At the DFT-r2SCAN level, a neutral N-on-C antisite (N$_\text{C}$) in NaHCN$_2$ [Pbcm, no. 57] (40-atom simulation cell) shows a net spin magnetic moment per cell of 1 μB and a maximum atom-resolved spin moment of 0.265 μB. According to DFT-PBEsol, Ag substituting for Hg (site 1 of 2) in LiHg2AlSe4 [I-4] (1 in 10) (remark: doubtful) has a net spin magnetic moment per cell of 0.387 μB and a maximum atom-resolved spin moment of 0.051 μB. According to DFT-r2SCAN, In substituting for Ge in CaB2GeO6 [R-3] (1 in 4) has a net spin magnetic moment per cell of 1 μB and a maximum atom-resolved spin moment of 0.068 μB. According to DFT-PBEsol, Hg substituting for In in YInO3 [Pnma] (1 in 8) has a net spin magnetic moment per cell of 1 μB and a maximum atom-resolved spin moment of 0.242 μB. According to r2SCAN+D4, a Cd-on-Ga substitution (Cd$_\text{Ga}$) in Sr$_3$Ga$_3$Si$_2$SbO$_{14}$ [P321, no. 150] (x_Cd = 11.1%) has a net spin magnetic moment per cell of 1 μB and a maximum atom-resolved spin moment of 0.218 μB. At the optB86b-vdW level, the neutral H interstitial (H$_\text{i}$) in CuAsO$_4$ [I-4, no. 82] (24-atom simulation cell) shows a net spin magnetic moment per cell of 1 μB and a maximum atom-resolved spin moment of 0.584 μB. At the DFT-HSE06 level, As substituting for Te (next to 2 Mo and 1 V) in V2WMoTe8 [Pmm2] (1 in 16) (remark: doubtful: the k-mesh, or the interpolation on it, may be too coarse) shows a net spin magnetic moment per cell of 2.822 μB and a maximum atom-resolved spin moment of 1.753 μB. At the SCAN+rVV10 level, an Ir-on-Si substitution (Ir$_\text{Si}$) in stishovite (SiO$_2$) [P4$_2$/mnm, no. 136] (1/16 substitution) shows a net spin magnetic moment per cell of 1 μB and a maximum atom-resolved spin moment of 0.659 μB. At the DFT-r2SCAN level, a H-on-O substitution (H$_\text{O}$) (site 1 of 3) in SO$_3$ [P2$_1$/c, no. 14] (1/24 substitution) shows a net spin magnetic moment per cell of 1 μB and a maximum atom-resolved spin moment of 0.190 μB. According to EV93, Pt substituting for Be in BeO [P42/mnm] (3.12% Pt) has a net spin magnetic moment per cell of 1.997 μB and a maximum atom-resolved spin moment of 1.262 μB. At the DFT-r2SCAN level, a tantalum atom occupying a tungsten lattice site in tetragonal Ba2MnWO6 [I4/mmm] (1 out of 4) (remark: not the ground state) shows a net spin magnetic moment per cell of 19 μB and a maximum atom-resolved spin moment of 4.332 μB. At the DFT-PBEsol level, Se substituting for Cl (next to 1 Co) in Cs3CoCl5 [I4/mcm] (1 in 20) shows a net spin magnetic moment per cell of 13 μB and a maximum atom-resolved spin moment of 2.457 μB. According to vdW-DF-cx, a Ge-on-Al substitution (Ge$_\text{Al}$) in ReO3-type AlF$_3$ (1/16 substitution) has a net spin magnetic moment per cell of 1 μB and a maximum atom-resolved spin moment of 0.459 μB. According to r2SCAN+SOC, a Si-on-Te substitution (Si$_\text{Te}$) in NiAs-type MgTe (1/24 substitution) has a net spin magnetic moment per cell of 1.98 μB, a maximum atom-resolved spin moment of 0.374 μB and a largest orbital moment magnitude on any atom of 0.004 μB. According to r2SCAN+D3(BJ), an I-on-S substitution (I$_\text{S}$) (site 1 of 7) in Hf$_3$ZrS$_7$Se [P3m1, no. 156] (1/28 substitution) (remark: doubtful) has a net spin magnetic moment per cell of 0.124 μB and a maximum atom-resolved spin moment of 0.020 μB. According to PBEsol+SOC, a Gd-on-Mo substitution (Gd$_\text{Mo}$) in layered hexagonal MgMoN$_2$ (1/8 substitution) (remark: doubtful) has a net spin magnetic moment per cell of 7.085 μB, a maximum atom-resolved spin moment of 6.665 μB and a largest orbital moment magnitude on any atom of 0.007 μB.